Calculated properties

crystal & symmetry & system & theory & remark & result \\
\hline
2H-molybdenum diselenide & - & $\mathrm{Cd_{Mo}}$, optimal growth conditions for doping, Cd at -1.45 eV and Mo at -2.27 eV on a chemical-potential scale where the pure elements are 0 & r²SCAN+rVV10 with HSE06 band edges & the defect may not keep this charge in a larger cell; not checked against measurements & ΔE$_f$(q = +2) with the Fermi energy at the VBM 4.48 eV \\
ordered Mg$_{0.5}$Zn$_{0.5}$Se & P-4m2 & $\mathrm{Fe_{Mg}}$, alloy with ordered site occupancies, growth conditions best suited to forming the defect, μ_Fe − μ_Fe(elemental) = -0.36 eV, μ_Mg − μ_Mg(elemental) = -2.52 eV & r²SCAN+rVV10 with HSE06 band edges & not checked against measurements & ΔE$_f$(q = +1) with the Fermi energy at the VBM -0.84 eV; ΔE$_f$(q = 0) with the Fermi energy at the VBM 0.23 eV; ΔE$_f$(q = -1) with the Fermi energy at the VBM 3.12 eV; midgap formation energy 0.23 eV \\
zircon-type ZrSiO$_4$ & - & $\mathrm{Li_{Zr}}$, optimal growth conditions for doping, Li at -3.11 eV and Zr at -9.26 eV on a chemical-potential scale where the pure elements are 0 & r²SCAN with HSE06 band edges & an unsure finite-size correction; not checked against measurements & ΔE$_f$(q = -3) with the Fermi energy at the VBM 11.73 eV \\